r²SCAN-D4//ωB97X-D3(BJ) predicts that the product complex (PC) for HfF3I + HI → HfF2I2 + HF (protolysis, gas phase) (2S+1 = 1) (remark: not checked against measurements) has a ΔH(298 K) relative to separated reactants of 6.0 kJ/mol.
LAK on r²SCAN geometries predicts that an O atom (bonded to 2 In and 1 Ga; 3.03 Å from the defect) at an O vacancy with one H 3.6 Å away (charge -1; as H on metal; the missing O was bonded to 3 In and 1 Zn; the metals nearest to the vacant site are In at 1.7 Å, In at 2.0 Å, In at 2.3 Å, In at 3.5 Å and In at 3.9 Å) in amorphous phase of In-Ga-Zn-O with 10:1:1 cation stoichiometry (remark: such values missed their lab check; a learned potential made the glass; it may ionize in a larger cell; metals trap two of the electrons, and in HSE06 such forms are almost never as stable as charge +1) has a ¹⁷O quadrupolar coupling constant C_Q of 4.05 MHz.
r²SCAN on HSE06 geometries gives a P–vacancy defect pair (P_{Si}–v_{C}) in zinc-blende SiC (S = 1/2 defect in 3C, Q = +2, ~C_3v) a total spin-up minus spin-down population of the C atoms of 0.33 electrons, a total spin-up minus spin-down population of the P atoms of 0.33 electrons and a total spin-up minus spin-down population of the Si atoms of 0.34 electrons.
r²SCAN+rVV10 gives a surface O atom (bonded to 4 La; 0.7 Å below the adsorbate-free surface's top heavy atom) beside intact adsorbed hexafluoroacetylacetone (enol) on bare hexagonal La2O3(0001) (coverage 0.83 per nm²) a minimum O–La bond length of 2.31 Å and a longest O–La bond length of 2.85 Å.
r²SCAN with semicore states predicts that an O atom (bonded to 2 In, 1 Ga and 1 Zn at 1.88 to 2.40 Å) in amorphous phase of In-Ga-Zn-O with 2:1:3 cation stoichiometry (quenched, defect-free, sample ID 7) (remark: such values missed their lab check; a learned potential made the glass; the sign means little, as η is near 1) has a ¹⁷O quadrupolar coupling constant C_Q of 3.48 MHz.
HSE06 gives near-interface V_O for SiO2 on the polar c-plane faces of 4H-SiC (5.2 Å into the amorphous SiO2 from interface 1, the Si face, (0001), of 4H-SiC against SiO2, total charge 0, reaction: Si-Si + a free H atom → Si• + H-Si, or a bridge of H) (remark: one path at one site in one model; not checked against measurements) a reaction energy, ΔE of -1.94 eV.
DLPNO-CCSD(T)/CBS//B3LYP-D4 plus ωB97M-V/SMD solvation with no outer waters gives the aqueous equilibrium [Ga(NH2OH)2(H2O)4]³⁺ + NH2OH ⇌ [Ga(NH2OH)3(H2O)3]³⁺ + H2O (ligand, in any protonation state: hydroxylamine) (remark: the same calculation in ωB97M-V/SMD missed its lab check; the method's mean absolute error on like measurements is 9.5 log units) a decadic logarithm of the complexation constant at 25 °C of 4.7.
B2GP-PLYP-D3(BJ)//ωB97X-D3(BJ) predicts that the gas-phase dissociative electron attachment e⁻ + LaH(OiPr)2 → LaH(OiPr)⁻ + OiPr (remark: not checked against measurements) has a 0 K thermochemical threshold energy of 4.25 eV.
r²SCAN on HSE06 geometries predicts that Cl on O's site in cubic Y2O3 (space group Ia-3) (charge 0, spin 1/2, about C1 symmetry, nucleus: O with 4 Y at 2.21 to 2.28 Å, 4.18 Å from the atom with the most spin) (remark: in a test radical the isotropic part was over 25% off the all-electron value) has an isotropic ¹⁷O HFCC of -16.7 MHz and an A_dip(¹⁷O) (A∥ = A_iso + 2A_dip) of -4.13 MHz.
r²SCAN on r²SCAN+rVV10 geometries predicts that a P atom (in ClOP; bonded to O and Cl, and to 2 O of the surface) of the adsorbed product of the step O-H* + O-POCl2* → (O)2POCl* + HCl (earlier: POCl3 binds at O-H and loses Cl as HCl) on amorphous SiO2 with 4.1 OH per nm² (coverage 0.69 per nm²) (remark: one small patch, and a learned potential made the glass; the surface is metastable, as it has a lower form; the product may have lower forms) has a net Bader charge of the phosphorus atom in the ground state of 3.57 e, a QTAIM charge of P in the presence of the core hole, including the hole's charge of 3.06 e and a ΔN_Bader of the adsorbate (core-hole state minus ground state, overestimates charge transfer) of 0.58.
DD-PBE0 on HSE06 geometries predicts that an Ag–Sn defect pair (Ag_{Zn}–Sn_{Zn}) in wurtzite ZnO (space group P63mc) (charge +2, spin 1/2, about C1 symmetry, nucleus: Zn with 4 O at 1.96 to 1.98 Å, 3.47 Å from the atom with the most spin) has a N↑ − N↓ in the atom's Voronoi cell of 0.005 electrons.
RPBE//r²SCAN+rVV10 predicts that the reaction Al* + 3 F* + 2 HCOOH(g) → Al vacancy + AlF(HCOO)2(g) + 2 HF(g) at a top Al atom (originally bonded to 5 F) on α-AlF3(11-20) (1.39 nm² cell) (remark: r2SCAN+rVV10 missed its lab check on which materials etch) has a total reaction energy per atom removed of 2.34 eV.